DFT (PBEsol) gives the Sc-Ni-Ru-Ir compound Sc<sub>6</sub>NiRu<sub>2</sub>Ir<sub>3</sub> (space group C2/m) (+3% strain along [010], no Poisson relaxation) a lowest optical phonon frequency at Γ (imaginary shown as negative) of 99.67 cm⁻¹.